Computed values

NiGeO3 (R-3) | Boltzmann equation in r2SCAN+U (remark: without scattering by spins) | lattice thermal conductivity anisotropy κ_max/κ_min at 300 K (r2SCAN+U, BTE) 1.13 | smallest principal value of the lattice thermal conductivity tensor at 300 K from the Boltzmann transport equation with r²SCAN+U 16.77 W/m·K | directionally averaged κ_L at 300 K (BTE, r2SCAN+U) 18.18 W/m·K | mean phonon thermal conductivity κ_ph at 300 K and 50 nm grain size calculated using r2SCAN with a Hubbard U correction 7.8 W/m·K
CaV4O9 (P4/n) | Boltzmann equation in r2SCAN+U (remark: without scattering by spins) | lattice thermal conductivity anisotropy κ_max/κ_min at 300 K (r2SCAN+U, BTE) 2.36 | smallest principal value of the lattice thermal conductivity tensor at 300 K from the Boltzmann transport equation with r²SCAN+U 4.39 W/m·K | average lattice thermal conductivity at 300 K (r2SCAN+U) 8.37 W/m·K
hausmannite (Mn₃O₄) | Boltzmann equation in r2SCAN+U (remark: without scattering by spins) | lattice thermal conductivity anisotropy κ_max/κ_min at 300 K (r2SCAN+U, BTE) 1.86 | smallest principal value of the lattice thermal conductivity tensor at 300 K from the Boltzmann transport equation with r²SCAN+U 8.44 W/m·K | average lattice thermal conductivity at 300 K (r2SCAN+U) 13.27 W/m·K [expt.: thermal conductivity = 7.23 W/(m K) (ceramic, 310.9 K, bulk density 4.21 g/cm3)]
MgNi₂F₆ (P3̄1m, no. 162) | Boltzmann equation in r2SCAN+U (remark: without scattering by spins) | lattice thermal conductivity anisotropy κ_max/κ_min at 300 K (r2SCAN+U, BTE) 1.24 | smallest principal value of the lattice thermal conductivity tensor at 300 K from the Boltzmann transport equation with r²SCAN+U 9.61 W/m·K | directionally averaged κ_L at 300 K (BTE, r2SCAN+U) 11.14 W/m·K | mean phonon thermal conductivity κ_ph at 300 K and 20 nm grain size calculated using r2SCAN with a Hubbard U correction 5.41 W/m·K